DFT results

GGA-PBEsol gives chalcopyrite ZnSiN2 an elastic constant C13 of 167.9 GPa, an elastic constant C33 of 302.7 GPa, an elastic constant C44 of 171.8 GPa, a Poisson's ratio (Hill average) of 0.261, a longitudinal speed of sound in a polycrystal of 8.686 km/s and a transverse speed of sound in a polycrystal of 4.942 km/s.